DFT results

r²SCAN gives a He$_\text{i}$ center in tetragonal Mg$_{5}$Rh$_{3}$ (space group I4/mmm, No. 139) (remark: in a cell of 16 atoms) a binding energy (BE) of one additional He atom of -2.52 eV and an effective volume of one added helium atom of 11.0 Å³.
r²SCAN predicts that hexagonal Co$_{3}$Si (space group P6$_{3}$/mmc, No. 194) has a volume of 10.6 Å³/atom.
HSE predicts that cubic Y$_{3}$Cu$_{3}$Sb$_{4}$ (space group I$\bar{4}$3d, No. 220) has a calculated bandgap of 0.63 eV.
r²SCAN gives monoclinic Ca$_{2}$PdZn (space group P2$_{1}$/m, No. 11) a formation energy of -0.52 eV atom⁻¹.
r²SCAN predicts that monoclinic Ti$_{32}$C$_{16}$N$_{16}$S (space group Cm, No. 8) (non-spin-polarized) has a formation energy of -1.41 eV atom⁻¹.
DD-r2SCANH with spin-orbit coupling gives cubic IrAsTe (space group P2$_{1}$3, No. 198) a calculated bandgap of 1.28 eV.
r²SCAN gives monoclinic Ni$_{5}$B$_{2}$ (space group C2/c, No. 15) a calculated bandgap of 0.00 eV.
r2SCAN+rVV10 predicts that triclinic Mg$_{2}$In$_{6}$Sn (space group P$\bar{1}$, No. 2) has a volume of 24.7 Å³/atom.
r2SCAN+U predicts that monoclinic ScMoO$_{4}$ (space group P2/c, No. 13) has a formation energy of -2.79 eV atom⁻¹.
r²SCAN gives a (310)-oriented orthorhombic Y$_{2}$ZnS$_{4}$ surface (space group Pnma, No. 62) a surface formation energy of 0.74 J/m2.
r2SCAN+rVV10 gives rhombohedral Cs$_{2}$Li$_{2}$As (space group R$\bar{3}$m, No. 166) a formation energy of -0.54 eV atom⁻¹.
r2SCAN+rVV10 gives LaPS (space group Pnma) a mass density of 4.85 g cm⁻³, an E$_{compound}$ − E$_{competing}$ phases of -70 meV per atom and a cohesive energy E$_{c}$ of 5.54 eV atom⁻¹.
r²SCAN gives a dilute Cu impurity in tetragonal CaTa$_{2}$Ir$_{2}$ (space group I4/mmm, No. 139) a solution enthalpy ΔH$_{sol}$ of copper of 0.50 eV, a dissolution energy of copper at saturation of 0.57 eV, a change in supercell volume due to one Cu atom of -6.3 Å³ and a change in heat of solution ΔH$_{sol}$ on going from the elemental reference to saturation of 0.07 eV.
r²SCAN gives rhombohedral Mg$_{8}$Au$_{6}$Al (space group R$\bar{3}$, No. 148) a calculated bandgap of 0.00 eV.
r²SCAN gives a (001)-oriented orthorhombic Ba$_{2}$Rh$_{2}$Pb surface (space group Immm, No. 71) an electron work function of 1.60 eV.
r²SCAN gives Li2CoO2 (space group P-3m1) a maximum local magnetic moment of 2.58 μ_B, a saturation magnetic polarisation J$_{s}$ of 0.00 T and an energy gain of the FM state over the most stable alternative spin configuration of -1 meV per magnetic atom.